PbTi3Ge4 (Amm2, orthorhombic) (on the lattice of PbSi3Ge4) was studied in AM05, where its density of states within about 0.2 eV of the Fermi energy equals 0.899 states/eV per atom, its spin polarization P close to the Fermi level equals 22.94 % and its largest local magnetic moment (spin contribution) equals 0.426 Bohr magnetons.
Ga4Sb3Bi (P-4m2) was studied in SevenNet-l3i5 (machine-learned potential) (remark: without LO-TO splitting), where its ω_max(Γ) equals 175 cm⁻¹.